Simulation summary

Calculations on a C atom (bonded to 3 H and C) of intact adsorbed BuSH on Si(100)-p(2×2) (clean, buckled dimers) (coverage = 0.85/nm2) with r2SCAN on r2SCAN+rVV10 geometries yield a Bader charge of C (ground state) of 0.00 e, a Bader charge of C (with the core hole, counting its charge) of -1.15 e and an adsorbate's gain of Bader electrons with the core hole (which overstates the charge transfer) of 0.12.

Calculations on a C atom (in a molecule with no bond to the surface; bonded to 2 C and 2 Co) of intact adsorbed dicobalt hexacarbonyl tert-butylacetylene on a-SiO₂ (4.1 Si-CH₃/nm²) (coverage = 0.69/nm2) with r2SCAN on r2SCAN+rVV10 geometries (remark: one small patch, and a learned potential made the glass) yield a Bader charge of C (ground state) of -0.31 e, a Bader charge of C (with the core hole, counting its charge) of -1.19 e and an adsorbate's gain of Bader electrons with the core hole (which overstates the charge transfer) of 0.04.

With r2SCAN on r2SCAN+rVV10 geometries, we obtain for a C atom (in C2H3O2; bonded to 2 O and C) of reacted acetic acid (split into C2H3O2 (on Hf) and H (on O)) on hydroxylated (1̄11) surface of monoclinic HfO₂ (2.3 terminal OH/nm², 2.3 bridging OH/nm², 2.3 H₂O/nm²) (coverage = 0.76/nm2) (remark: other products may be lower; less sure, as electrons probably drifted into a level that the hole pulls down) a Bader charge of C (with the core hole, counting its charge) of 0.47 e and an adsorbate's gain of Bader electrons with the core hole (which overstates the charge transfer) of 0.23.

With r2SCAN on r2SCAN+rVV10 geometries, we obtain for a C atom (bonded to 2 C and O) of intact adsorbed acetylacetone (enol) on AlN(101̄0) (clean surface) (coverage = 1.08/nm2) (remark: at best metastable, as a reacted form is lower) a Bader charge of C (ground state) of 0.45 e, a Bader charge of C (with the core hole, counting its charge) of -0.61 e and an adsorbate's gain of Bader electrons with the core hole (which overstates the charge transfer) of 0.24.

Calculations on a C atom (bonded to 3 H and C) of intact adsorbed EtOH on Mo(110), with half a layer of O in threefold hollows (2×1) (coverage 0.89 per nm²) with r2SCAN on r2SCAN+rVV10 geometries (remark: the hole is probably overscreened in this small cell) yield a Bader charge of C (with the core hole, counting its charge) of -1.12 e and an adsorbate's gain of Bader electrons with the core hole (which overstates the charge transfer) of 0.29.

Calculations on a C atom (bonded to 3 H and N; one of 8 alike) of intact adsorbed Zr(NMe2)4 on bare Ru(0001) slab (coverage = 0.99/nm2) with r2SCAN on r2SCAN+rVV10 geometries yield a Bader charge of C (ground state) of 0.29 e, a Bader charge of C (with the core hole, counting its charge) of -0.80 e, an adsorbate's gain of Bader electrons with the core hole (which overstates the charge transfer) of 0.60 and a range of the initial-state C 1s shifts over the like atoms (highest less lowest) of 0.53 eV.

With r2SCAN on r2SCAN+rVV10 geometries, we obtain for a C atom (bonded to 3 H and Ga; one of 3 alike) of intact adsorbed GaMe3 on hydroxylated α-Al₂O₃(0001) slab carrying 15.3 bridging OH groups per square nanometer of surface (coverage = 0.73/nm2) a Bader charge of C (ground state) of -0.46 e, a Bader charge of C (with the core hole, counting its charge) of -1.23 e, an adsorbate's gain of Bader electrons with the core hole (which overstates the charge transfer) of 0.10 and a range of the initial-state C 1s shifts over the like atoms (highest less lowest) of 0.10 eV.

With r2SCAN on r2SCAN+rVV10 geometries, we obtain for a C atom (bonded to O and Ru, and to 2 Ru and Al of the surface; one of 3 alike) of intact adsorbed tricarbonyl(2,3-dimethylbutadiene)ruthenium on RuAl(110) (clean surface) (coverage = 1.00/nm2) (remark: at best metastable, as a reacted form is lower) a Bader charge of C (ground state) of 0.32 e, a Bader charge of C (with the core hole, counting its charge) of -0.32 e, an adsorbate's gain of Bader electrons with the core hole (which overstates the charge transfer) of 1.05 and a range of the initial-state C 1s shifts over the like atoms (highest less lowest) of 0.07 eV.

With r2SCAN on r2SCAN+rVV10 geometries, we obtain for a C atom (bonded to 3 H and Si; one of 2 alike) of intact adsorbed SiMe2(NMe2)2 on Ir(111) slab with a p(2×2) array of O adatoms in threefold fcc positions (¼ monolayer) (coverage = 0.98/nm2) a Bader charge of C (ground state) of -0.83 e, a Bader charge of C (with the core hole, counting its charge) of -1.42 e, an adsorbate's gain of Bader electrons with the core hole (which overstates the charge transfer) of 0.45 and a range of the initial-state C 1s shifts over the like atoms (highest less lowest) of 0.07 eV.